According to optB88-vdW//rev-vdW-DF2, the reaction Si3H8* → SiH3SiHSiH3* + H* on Si-terminated tetragonal WSi2(112) precovered with 14.5 Si per nm² (1.24 nm² cell) (remark: the same calculation in rev-vdW-DF2 missed its lab check on clean surfaces' barriers; the surface itself rearranges; the layer rearranges into a lower form than its reference; an adsorbed state may be short-lived; the search may have missed a lower arrangement of the layer) has an activation barrier from the adsorbed reactant of 0.40 eV.
At the optB88-vdW//rev-vdW-DF2 level, the MoCl4* → MoCl3* + Cl* step on Si-terminated t-MoSi2(112) at a CH3 precoverage of 6.5 nm⁻² (periodic surface cell of 1.24 square nanometres) (remark: the same calculation in rev-vdW-DF2 missed its lab check on clean surfaces' barriers; the surface itself rearranges; the layer rearranges into a higher form than its reference, and a lower one may exist; the layer has a lower arrangement that the search missed; may include a further rebuilding of the surface) shows an activation barrier from the adsorbed reactant of 0.33 eV.
At the optB88-vdW//rev-vdW-DF2 level, the reaction cyclo[CH(SiH2)CHCHCHCH]* → (Cp)* + SiH2* on Si/Ti-terminated Ti5Si3(0001) (remark: the same calculation in rev-vdW-DF2 missed its lab check; the program warned about an electronic state) shows an activation barrier from the adsorbed reactant of 0.47 eV.
At the rev-vdW-DF2 level, the reaction AlH2(hfac)* → AlH(hfac)* + H* on Al/Cu-terminated η2-CuAl(001) (axes b < c < a) (hfac: hexafluoroacetylacetonate) (remark: this method missed its lab check) shows an activation barrier from the adsorbed reactant of 0.61 eV and an energy of the transition state relative to the gas-phase reactant of -2.77 eV.
According to rev-vdW-DF2, the dissociation of adsorbed SiF3N(CH3)2 into adsorbed N(CH3)2 and SiF3 on Si-terminated ZrSi2(021) (lattice parameters c < a < b) (remark: this method missed its lab check; DFT didn't follow the whole path) has an activation barrier from the adsorbed reactant of 0.49 eV and an energy of the transition state relative to the gas-phase reactant of -0.01 eV.
According to r2SCAN+rVV10//rev-vdW-DF2, CHCHCCH(ads) → CHCCHC(ads) + H(ads) on the Rh(100) surface (remark: the same calculation in rev-vdW-DF2 missed its lab check) has an activation barrier from the adsorbed reactant of 0.67 eV.
According to rev-vdW-DF2, the reaction AlH3(N(CH3)3)* → AlH2(N(CH3)3)* + H* on Al-terminated Al3Ti(110) precovered with 17.1 Al per nm² (periodic surface cell of 1.4 square nanometres) (remark: this method missed its lab check on clean surfaces' barriers; the saddle has no imaginary mode on a rigid slab) has an activation barrier from the adsorbed reactant of 0.25 eV, an energy of the transition state relative to the gas-phase reactant of -0.66 eV and an energy of the transition state less that on the clean surface, both relative to the gas of 0.74 eV.
At the r2SCAN+rVV10//rev-vdW-DF2 level, the reaction Ti(CH3)2Cp2* → Ti(CH3)2(Cp)* + (Cp)* on Si-terminated C54-TiSi2(111) precovered with 8.8 Si per nm² (periodic surface cell of 1.82 square nanometres) (remark: the same calculation in rev-vdW-DF2 missed its lab check on clean surfaces' barriers; a pose with a barely broken bond is lower; an adsorbed state may be short-lived; the search may have missed a lower arrangement of the layer) shows an activation barrier from the adsorbed reactant of 1.26 eV.
At the RPBE//rev-vdW-DF2 level, the reaction Ta(NH3)Cp(CO)4* → Ta(NH3)Cp(CO)3* + CO* on N-terminated ε-TaN(10-11) shows an activation barrier from the adsorbed reactant of 0.17 eV.
According to optB88-vdW//rev-vdW-DF2, the reaction CH2* → CH* + H* on Ir(100) (remark: the same calculation in rev-vdW-DF2 missed its lab check) has an activation barrier from the adsorbed reactant of 0.41 eV.
At the optB88-vdW//rev-vdW-DF2 level, Al(C2H5)(acac)* → Al(C2H5)* + acac* on the Al-terminated Ni2Al3(10-11) surface (acac: acetylacetonate) (remark: the same calculation in rev-vdW-DF2 missed its lab check) shows an activation barrier from the adsorbed reactant of 1.30 eV.
At the RPBE//rev-vdW-DF2 level, HCHO* decomposition to CH2* + O* over Ru(0001) in the presence of coadsorbed ethylcyclopentadienyl (EtCp) at 1.9 nm⁻² (periodic surface cell of 1.59 square nanometres) shows an activation barrier from the adsorbed reactant of 1.05 eV.
At the r2SCAN+rVV10//rev-vdW-DF2 level, the reaction AlCpCl2* → AlCpCl* + Cl* on Al-terminated NiAl(100) (remark: the same calculation in rev-vdW-DF2 missed its lab check; an adsorbate's ring lies on the surface, and has nearly left its metal) shows an activation barrier from the adsorbed reactant of 0.35 eV.
At the r2SCAN+rVV10//rev-vdW-DF2 level, the elementary step CH3CH2OH* → CH3CH2O* + H* on CO-covered Mo(110) with 10.7 preadsorbed CO per nm² (periodic surface cell of 1.12 square nanometres) (remark: the same calculation in rev-vdW-DF2 missed its lab check on clean surfaces' barriers) shows an activation barrier from the adsorbed reactant of 0.41 eV, a reverse activation barrier from the separately adsorbed products of 1.60 eV and an energy of the transition state less that on the clean surface, both relative to the gas of 0.51 eV.
According to r2SCAN+rVV10//rev-vdW-DF2, the surface step Co(CO)4(ads) → Co(CO)3(ads) + CO(ads) on Co/Si-terminated CoSi(100) with a preadsorbed N(CH3)2 coverage of 2.6 nm⁻² (periodic surface cell of 1.17 square nanometres) (remark: the same calculation in rev-vdW-DF2 missed its lab check on clean surfaces' barriers; the energy of spin polarization is rev-vdW-DF2's; an adsorbed state may be short-lived; it may split as it lands; the barrier may be too high, as the path starts above the reactants' lowest state; the saddle is mainly another motion than the bond's breaking; the slab's lower magnetic state isn't used) has an activation barrier from the adsorbed reactant of 0.40 eV.
According to optB88-vdW//rev-vdW-DF2, Mo(NH3)Cl5(ad) → Mo(NH2)Cl5(ad) + H(ad) on β-Mo2N(001) (Mo/N-terminated) (remark: the same calculation in rev-vdW-DF2 missed its lab check; the path may rise further; only an estimate, as no saddle converged) has an activation barrier from the adsorbed reactant of 0.73 eV.